Relaxed structures from a DFT study of interstitial B in GeSi3 (P-4m2)

They can include metastable forms and reference structures, such as a clean host or a free molecule. Learned potentials proposed many of the starting structures, and made any amorphous part.

A periodic cell (BGe12Si36, atomic moments summing to 0.3 μB), relaxed in r2SCAN with forces of up to 0.34 eV/Å left:
49
Lattice="-3.8855 -7.7711 -5.4926 3.8855 -7.7711 5.4926 -7.7711 3.8855 5.4926" pbc="T T T"
Si -1.961 -9.729 -2.699
Si -5.801 -5.84 -2.715
B -1.929 -5.772 -2.7
Si -1.935 -4.065 -1.546
Si -1.92 -11.727 -1.357
Si -5.837 -7.788 -1.405
Si -1.974 -7.627 -1.424
Si -5.782 -3.871 -1.44
Ge -3.88 -11.666 0.014
Ge -7.772 -7.758 0.016
Ge -3.902 -7.749 0.002
Ge -3.84 -3.91 -0.043
Ge -7.726 -3.827 0.014
Si -3.854 -9.706 1.381
Si 0.012 -9.688 1.356
Si -7.779 -5.818 1.418
Si -3.901 -5.816 1.405
Si -0.005 -5.817 1.399
Si -3.906 -1.962 1.367
Si -0.032 -1.973 1.385
Si 0.112 -13.536 1.561
Si -9.784 -3.599 1.645
Si -7.912 -1.841 1.555
Si -5.799 -9.699 2.725
Si -1.911 -9.708 2.72
Si 1.944 -5.849 2.748
Si -1.968 -1.955 2.742
Si -5.833 -5.822 2.762
Si -1.95 -5.838 2.752
Si -5.852 -1.942 2.75
Si -5.798 -11.653 4.048
Si 1.903 -7.816 4.044
Si -5.812 -7.772 4.083
Si -1.944 -7.791 4.086
Si -5.824 -3.877 4.084
Si -1.937 -3.895 4.086
Si -5.821 -0.01 4.095
Ge -7.8 -0.032 5.449
Ge -7.725 -7.784 5.522
Ge -3.891 -7.769 5.512
Ge 0 -7.776 5.49
Ge 3.863 -7.75 5.464
Ge -3.88 -3.872 5.497
Ge -7.774 -3.847 5.468
Si -3.865 -5.817 6.888
Si 0.038 -5.843 6.891
Si -3.878 -1.937 6.898
Si -5.814 -5.91 8.217
Si -1.909 -5.848 8.234
